a-SiO2 (4.1 OH/nm²), MoOCl4 adsorbed on a full inhibitor layer of bis(dimethylamino)dimethylsilane (bound by SiMe2(NMe2)2 + H* → SiC4H12N* + C2H7N; 2.1 per nm²), less one molecule per cell,, slab cell with a surface area of 1.45 nm² | HSE06-D3(BJ)//r2SCAN+rVV10 (remark: not checked against measurements; its electronic state is in doubt; one patch of a glass that a learned potential made; the adsorbed precursor is ionized, so this holds only at about one per cell; the reference layer relaxed to a lower form; the slab has a lower form) | adsorption energy of the intact molecule, negative when bound -0.85 eV
a Ga vacancy with added H near the interface of amorphous SiO2 on amorphous InGaZnO4, 2.6 Å into the amorphous InGaZnO4 from interface 1 | DFT-HSE06 (remark: one site in one model) | total spin magnetisation in charge state -1 1 μ_B | minimum bond length at the H atom (H–O bond), charge state -1 1.026 angstrom | q_IAO(H), charge state -1 0.36 e | Hirshfeld spin moment of the O atom carrying the most spin, charge state -1 0.69 μ_B
Zn–Ta pair (neutral atoms, isolated), lowest state found, E(AB) − E(A) − E(B) | scalar-relativistic PBE0 (remark: not checked against measurements; lacks spin-orbit coupling, which matters here) | V(r = 1 Å) 158.0 eV | V(r = 1.1 Å) 99.18 eV | V(r = 1.2 Å) 63.19 eV | V(r = 1.3 Å) 40.92 eV | V(r = 1.4 Å) 26.93 eV | V(r = 1.5 Å) 17.95 eV
amorphous phase of In-Ga-Zn-O with 1:1:4 cation stoichiometry, O atom (bonded to 2 Ga and 2 Zn; 3.24 Å from the defect) at interstitial H (charge +1; as a hydroxyl; nearest metals Zn at 2.4 Å, Ga at 2.5 Å, Zn at 2.7 Å, Zn at 2.7 Å and Zn at 2.7 Å) | DFT-r2SCAN (remark: not checked against measurements; a learned potential made the glass; includes a lasting rearrangement of the glass; without the cell's charged background, about 0.2 eV higher per unit of positive charge; with the core hole its sign may differ) | initial-state O 1s core-level binding energy shift relative to the O average in the defect-free film 0.67 eV | initial-state ΔBE(O 1s) vs. the same atom without the defect 0.11 eV
TaH2/TaSi2(10-12) (Si-terminated) | RPBE//rev-vdW-DF2 (remark: the same calculation in rev-vdW-DF2 missed its lab check; the surface itself rearranges) | formation energy relative to Ta(s) and H2(g) -0.02 eV
Si(111) with an overlayer of Si3N4, Si atom (bonded to 4 N at 1.62 to 1.88 Å; 5.7 Å into the amorphous Si3N4 from the interface) in a stack | r2SCAN ΔSCF on HSE06 geometries (remark: atoms' shifts narrowly missed their lab check; one small model of the interface; the frozen core made Si's shifts 12% too large in test molecules; includes this model's interface dipole) | Si 2p chemical shift from the average binding energy in the bulk-like region of the elemental Si 3.03 eV
CF2 adsorbed on Ge(100)-(2×1) with one OH and one H per dimer, all OH on the same side of the row, non-dissociative adsorption, θ = 0.78 nm⁻² | ωB97M-V//r2SCAN+rVV10 (remark: not checked against measurements; at best metastable, as a reacted form is lower in r2SCAN+rVV10) | ΔE_ads (negative means binding) -0.37 eV
V2AlC in P63/mmc, H trapped at a vacancy of V, H next to 3 V, one Al atom moved from its own site to a site of V | DFT-r2SCAN | Bader charge on H -0.53 e | V_Bader(H) 6.4 Å3
SiI2CH3* → CH3* + SiI2* on the Si-terminated TiSi(210) surface (b < c < a) | harmonic transition-state theory on rev-vdW-DF2 (remark: this method missed its lab check on barriers; further bonds break past the saddle) | log₁₀ of the forward rate constant kf (s⁻¹) at 200 °C -5.5 | log₁₀ of the forward rate constant kf (s⁻¹) at 300 °C -2.3 | log₁₀ of the forward rate constant kf (s⁻¹) at 400 °C 0.0
aqueous Si-Ge scission with HF2⁻ as the etching species (SiH2F-GeH3 cluster for SiGe), 3 additional explicit water molecules, 1 M etchant, associative mechanism | DLPNO-CCSD(T)/CBS//B3LYP-D4 plus ωB97M-V/SMD solvation (remark: this method missed its lab check) | Gibbs free energy of the reactant complex relative to the separated reactants at 25 °C 29.6 kJ mol⁻¹ | free-energy difference at 25 °C (first intermediate, an adduct, minus separated reactants) 15.4 kJ mol⁻¹ | free energy of the second transition state (Si–Ge bond breaking) relative to the isolated reactants at 25 °C 48.3 kJ mol⁻¹ | G_rel of intermediate 2 after bond scission and attachment of a new group to the center (25 °C, reference: separated reactants) 40.0 kJ mol⁻¹ | Gibbs energy at 25 °C of the third activated complex (formation of the Si–F bond and transfer of hydrogen) taking the separated reactants as zero 43.3 kJ mol⁻¹ | ΔG(isolated reactants → IM3) at 25 °C (bond broken and new group on the center in IM3) 28.3 kJ mol⁻¹
bare β-Si3N4(0001), surface Si atom (bonded to 3 N, and to N of the adsorbate; 0.3 Å below the adsorbate-free surface's top heavy atom) beside intact adsorbed pyridine, coverage 0.67 per nm² | HSE06 ΔSCF on r2SCAN+rVV10 geometries (remark: its lab check passed, but had no case like this; the surface is metastable, as it has a lower form) | binding energy Eb of the silicon 2p3/2 level with respect to the vacuum level of the surface without adsorbates (calibrated to one measured line) 107.38 eV | ΔEB(Si 2p3/2) relative to the substrate line 0.56 eV
gaseous Si(CH2tBu)(OMe)3⁺, doublet, cation of: trimethoxy(neopentyl)silane | ωB97X-D3(BJ) | Hirshfeld charge q(Si) 0.61 e | Hirshfeld charge on the neopentyl ligand 0.42 e | Hirshfeld partial charge of each methoxide ligand -0.01 e | Hirshfeld spin population ρ_spin(Si) 0.14 | Hirshfeld spin population on the neopentyl ligand 0.67 | spin population per OMe ligand (Hirshfeld) 0.08
HfZrO4 in Pc, Zr vacancy defect (Vac_Zr), polar orthorhombic phase, Hf and Zr in alternate (001) planes, charge -3, spin 1/2, about C1 symmetry, nucleus: O with 1 Hf at 2.12 Å, 1 Zr at 2.13 Å and 1 O at 2.20 Å, with the most spin | PBEsol on HSE06 geometries (remark: this charge is never the stable one) | isotropic hyperfine parameter a for ¹⁷O -25.7 MHz | uniaxial hyperfine constant b of the oxygen-17 nucleus (A∥ = a + 2b) -102 MHz | ¹⁷O CQ -10.6 MHz | ∫(ρ↑ − ρ↓) dV over the atom's Voronoi cell 0.679 electrons
Ir interstitial in a-TiN, relaxation started from the biggest holes in the network, averaged over sites | DFT-r2SCAN (remark: a learned potential made the glass) | Bader effective charge of Ir at the easiest hop's saddle, positive for electron loss -0.72 e | atoms-in-molecules (AIM) volume of Ir at the saddle of the easiest diffusion jump 21.1 Å3 | Ir magnetic moment at the saddle point of the easiest hop 0.0 μ_B | Ir nearest-neighbor distance in the transition state of the easiest hop 2.07 angstrom
4H-SiC in P63mc, C on Si's site next to interstitial C, 4H polytype, charge -1, Cs symmetry, local vibrational mode: the 2nd highest of 2 | DFT-r2SCAN | fraction of the mode's kinetic energy on the other of the two defect C atoms 0.53 | fraction of the mode's kinetic energy on one C atom 1.51 Å from the defect C atom 0.34 | fraction of the mode's kinetic energy on one C atom 1.54 Å from the defect C atom 0.07 | mode kinetic energy fraction on one of the two defect C atoms 0.03 | angle between the c axis and the displacement of the other of the two C atoms in the defect 18 °
amorphous phase of In-Ga-Zn-O with 3:1:1 cation stoichiometry, Ga atom (bonded to 4 O; 3.16 Å from the defect) at interstitial H (charge +1; as a hydroxyl; nearest metals In at 2.6 Å, Zn at 2.7 Å, In at 2.7 Å, Ga at 2.7 Å and In at 2.8 Å) | HSE06 on r2SCAN geometries (remark: such values missed their lab check; a learned potential made the glass) | ⁷¹Ga QCC (C_Q) 18.5 MHz
gas-phase dissociative ionization e⁻ + AlH3(NCMe) → AlH3 + MeCN⁺ + 2 e⁻, NCMe: acetonitrile | CCSD(T)//ωB97X-D3(BJ) (remark: not checked against measurements) | thermodynamic energy threshold E_thr at 0 K 13.00 eV
TaN in P-6m2, WC prototype, fully relaxed shear in the (0001)[1-100] slip system | DFT-r2SCAN | lowest Christoffel eigenvalue ρv² over all propagation directions at 14% shear strain 57.2 GPa
gas-phase dissociative electron attachment e⁻ + α-terpinene → C10H15⁻ (SMILES C[C](C)C1=CC=C(C)CC1) + H, parent molecule: 1-isopropyl-4-methyl-1,3-cyclohexadiene | ωB97M-V//ωB97X-D3(BJ) (remark: not checked against measurements) | thermodynamic energy threshold E_thr at 0 K 2.77 eV
TiN (100), bare, RuO4 adsorbed on a full inhibitor layer of ethanol (bound by EtOH → C2H5O* + ½ H2; 6.7 per nm²), 1.78 nm² supercell, gas pressure 10 Pa | transition-state theory on r2SCAN+rVV10 (remark: not checked against measurements; its electronic state is in doubt; the adsorbed precursor is ionized, so this holds only at about one per cell; with estimated vibrations) | common logarithm of the fraction of sites occupied by the intact molecule at equilibrium at 250 °C, disregarding reactions -1.7
atomic S adsorbate on the Cu(111) slab, 2.0 S/nm², most stable site | RPBE on rescaled rev-vdW-DF2 geometries (remark: the same calculation in rev-vdW-DF2 missed its lab check on pure metals) | binding energy of S on the surface with respect to gaseous H2S − H2 (negative when exothermic) -0.84 eV
aqueous conversion of [Mg(C2H4NO2)(H2O)4]⁺ (octahedral, singlet, ligand bound by 1 amine N and 1 carboxyl O) to [Mg(C2H4NO2)(H2O)5]⁺ (octahedral, singlet, ligand bound by 1 carboxyl O), balanced by liquid water; ligand, in any protonation state: glycinate | ωB97M-V/SMD//B3LYP-D4 with 12 explicit outer waters and a learned potential's vibrations (remark: not checked against measurements; unsure by about 10 kJ/mol) | standard Gibbs energy change (ΔG°, 25 °C) 24.0 kJ mol⁻¹
gas-phase dissociative ionization e⁻ + Si(vinyl)Cl → SiCl⁺ + C2H3 + 2 e⁻ | r2SCAN-D4//ωB97X-D3(BJ) (remark: not checked against measurements) | thermodynamic energy threshold E_thr at 0 K 10.84 eV
gaseous Ni(PF3)2, name: bis(trifluorophosphine)nickel | binary-encounter-Bethe (BEB) theory on Hartree-Fock orbitals with an ωB97M-V threshold (remark: not checked against measurements; its ionization threshold is unsure; Hartree-Fock's electronic state may differ from DFT's) | ⟨σ_ion v⟩ for Maxwellian electrons at kT_e = 2 eV 2e-16 m³/s | ⟨σ_ion v⟩ for Maxwellian electrons at kT_e = 3 eV 1.4e-15 m³/s | ⟨σ_ion v⟩ for Maxwellian electrons at kT_e = 5 eV 9.2e-15 m³/s | ⟨σ_ion v⟩ for Maxwellian electrons at kT_e = 10 eV 5.8e-14 m³/s
reaction H2O* + O* → 2 OH* on Mo(110) precovered with 10.7 O per nm², lateral cell area: 1.12 nm² | harmonic transition-state theory on RPBE//rev-vdW-DF2 (remark: the layer rearranges into a lower form than its reference; the layer has a lower arrangement that the search missed) | log10 of the site-normalized forward rate constant in s⁻¹ at unit coverages, 200 °C 8.2 | log10 of the site-normalized forward rate constant in s⁻¹ at unit coverages, 300 °C 8.9 | log10 of the site-normalized forward rate constant in s⁻¹ at unit coverages, 400 °C 9.4
loss of one H atom from adsorbed CH3CH2C to the surface, forming CH3CHC* and H*, on Si-terminated MoSi2(112) in the tetragonal phase | harmonic transition-state theory on RPBE//rev-vdW-DF2 | log₁₀ of the forward rate constant kf (s⁻¹) at 200 °C 1.4 | log₁₀ of the forward rate constant kf (s⁻¹) at 300 °C 3.5 | log₁₀ of the forward rate constant kf (s⁻¹) at 400 °C 4.9
an isolated pair of neutral Al and Au atoms, lowest electronic state found, classical scattering by the repulsive part of the potential, by centre-of-mass energy | scalar-relativistic r2SCAN (remark: not checked against measurements) | diffusion cross-section Q⁽¹⁾ at E = 100 eV 3.98 Å² | diffusion cross-section Q⁽¹⁾ at E = 300 eV 2.47 Å² | diffusion cross-section Q⁽¹⁾ at E = 1000 eV 1.28 Å² | diffusion cross-section Q⁽¹⁾ at E = 3000 eV 0.645 Å²
RuAl in Pm-3m, step along [010] on the Al-ended (100) surface, unreconstructed, one layer high, from the vicinal (301) surface with terraces 8.9 Å wide, second lowest-energy edge termination in PBEsol at midway chemical potentials, whose least coordinated atom is Al with 8 neighbours, with 0.5 fewer Al atoms per period than the crystal and its terraces would have | RPBE on rescaled PBEsol geometries (remark: such dipoles came out smaller than the few measured ones) | electric dipole moment of one repeat length of step (positive for work function change ΔΦ < 0) -0.590 D
Rh(cyclo[CH2CHCHCHCHCH])(MeCp) adsorbed on Rh(111) | rev-vdW-DF2 | nearest-neighbor distance from adsorbate Rh to surface Rh 2.43 angstrom | closest C(ads)–Rh(surf) contact 2.11 angstrom | longest intra-adsorbate C-C bond length 1.53 angstrom | r_max(Rh–C), adsorbate-internal bonds 2.11 angstrom
gaseous MoCp2(OMe), name: bis(cyclopentadienyl)(methoxo)molybdenum | ωB97M-V//ωB97X-D3(BJ) | weight of Mo-centered 4d orbitals in the relaxed anion's excess-electron orbital 74 % | weight of C-centered 2p orbitals in the relaxed anion's excess-electron orbital 18 % | rms radius of the anion orbital holding the extra electron after geometry relaxation 1.7 angstrom
Ru(Me-amd)(CO) adsorbed on Ru(0001) precovered with 9.8 O per nm², 1.02 nm² cell, Me-amd: N,N'-dimethylacetamidinate | r2SCAN+rVV10//rev-vdW-DF2 (remark: the same calculation in rev-vdW-DF2 missed its lab check on clean surfaces; it binds differently on the clean surface) | coverage-induced change in adsorption energy from the clean surface (positive if weaker) 1.51 eV
subsurface phosphorus occupying an interstitial position in Si-terminated C54-type TiSi2(111), axes a < b < c, 1.5 P atoms/nm², most stable site 2.15 to 4.3 Å deep | rev-vdW-DF2 (remark: the clean surface is partly reconstructed; metastable, as a structure with a displaced host atom lies over 1 eV lower) | P height above the topmost atoms of the clean surface -3.33 angstrom | nearest P–Si separation 2.22 angstrom | nearest P–Ti separation 2.49 angstrom | Bader charge on P -1.76 e